Calculated properties

| crystal | symmetry | case | experiment | method | remark | surface formation energy [J/m^2] |
|---|---|---|---|---|---|---|
| face-centered cubic Ti | - | (110) surface, 11.5 Å thick | Ti (phase not stated): mean surface energy 1.69 J/m² (solid-vapor, at the melting point) | r²SCAN | - | 2.02 |
| C49 HfGe2 | - | (001) surface, 3.7 Å thick | - | r²SCAN | doubtful: it includes the strain energy of another functional's geometry | 1.30 |
| PbCdTe2 | No. 166 | (11-20) surface, 4.5 Å thick | - | PET-OMat-S (machine-learned potential) | - | 0.08 |
| WC | No. 63 | (001) surface, 4.5 Å thick | WC (P-6m2): mean surface energy 2.8 J/m² | GGA-PBEsol | - | 3.79 |
| TlInS2-III | No. 194 | (11-20) surface, 3.8 Å thick | - | GGA-PBEsol | - | 0.24 |
| Au3Bi | No. 59 | (100) surface, 4.6 Å thick | - | GGA-PBE | doubtful: it includes the strain energy of another functional's geometry | 0.60 |
| V2Cl | C222 | (001) surface, 11.5 Å film | - | PET-OMAD-S (machine-learned potential) | - | 3.98 |
| RuRh | No. 166 | (11-20) surface, 6.7 Å thick | - | revPBE | doubtful: it includes the strain energy of another functional's geometry | 2.45 |
| antifluorite Mg2Sn | - | (111) surface, 3.9 Å thick | - | GGA-PBE | - | 0.50 |
| TlAlPAs | No. 156 | (11-20) surface, 10.3 Å thick | - | GGA-PBEsol | - | 0.43 |
| Fe2CoPd | No. 123 | (110) surface, 5.8 Å thick | - | GGA-PBE | - | 1.95 |
| Sc2InN3 | No. 12 | (100) surface, 9.6 Å thick | - | GGA-PBE | doubtful: it includes the strain energy of another functional's geometry | 1.88 |
| face-centered cubic Cu | - | (111) surface, 16.8 Å thick | Cu (Fm-3m): mean surface energy 1.7 J/m² (approximate, solid-vapour) | PBE+D3 | doubtful: it includes the strain energy of another functional's geometry | 2.07 |
| Pb3HgSeTe3 | Amm2 | (010) surface, 12.1 Å film | - | GGA-PBEsol | - | 0.30 |
| PdNiGe2 | Pmn21 | (100) surface, 3.6 Å film | - | GGA-PBE | - | 1.00 |
| Li2CuO2 | Immm | (010) surface, 3.7 Å film | - | GGA-PBEsol | - | 0.67 |
| ordered Sc0.5Al0.5N | No. 156 | (11-20) surface, 5.0 Å thick | - | SevenNet-0 (machine-learned potential) | - | 1.40 |
| wurtzite AlP | - | (11-20) surface, 11.7 Å thick | - | SevenNet-l3i5 (machine-learned potential) | - | 0.82 |
| Ni2B | I4/mcm | (101) surface, 6.5 Å film | - | GGA-PBE | - | 2.24 |
| bcc W | - | (311) surface, 5.8 Å thick | W (Im-3m): mean surface energy 2.9 J/m² (crystal-vapour) | spline MEAM (force field) | - | 3.53 |
| NbCu | No. 194 | (11-20) surface, 8.0 Å thick | - | RPBE | doubtful: it includes the strain energy of another functional's geometry | 0.91 |
| fcc Au | - | (001) surface, 10.2 Å thick | Au (Fm-3m): mean surface energy 1.41 J/m² (at melting point, in vacuum, zero creep) | PET-MAD-S 1.6 (machine-learned potential) | - | 1.08 |
| alpha-ZnP2 | - | (001) surface, 4.6 Å thick | - | GGA-PBEsol | - | 0.61 |
| PtNi2Si6 | No. 164 | (11-20) surface, 7.9 Å thick | - | GGA-PBE | - | 0.97 |
| ordered Mg0.5Cd0.5F2 | No. 65 | (100) surface, 3.5 Å thick | - | PET-MAD-S 1.6 (machine-learned potential) | - | 0.89 |
| Ti2CN | No. 166 | (11-20) surface, 6.0 Å thick | - | MACE-MPA-0 (machine-learned potential) | - | 3.16 |
| InGaTe5 | I-4 | (100) surface, 11.9 Å film | - | r²SCAN | doubtful: it includes the strain energy of another functional's geometry | 0.18 |
| Ta2Si | No. 140 | (101) surface, 9.8 Å thick | - | GGA-PBEsol | doubtful: it includes the strain energy of another functional's geometry | 2.98 |
| β-Si3N4 | - | (0001) surface, 4.4 Å thick | Si3N4 (phase not stated): mean surface energy 1.8 J/m² (powder, clean, not oxidised) | PET-MAD-S 1.6 (machine-learned potential) | - | 3.12 |
| TaVH | Fdd2 | (010) surface, 6.8 Å film | - | r²SCAN+rVV10 | doubtful: it includes the strain energy of another functional's geometry | 2.37 |
| ordered Hf0.25Ti0.75N | No. 12 | (010) surface, 4.6 Å thick | - | r²SCAN | doubtful: it includes the strain energy of another functional's geometry | 3.12 |
| L10 NiZn | - | (110) surface, 11.5 Å thick | - | GGA-PBEsol | doubtful: it includes the strain energy of another functional's geometry | 1.92 |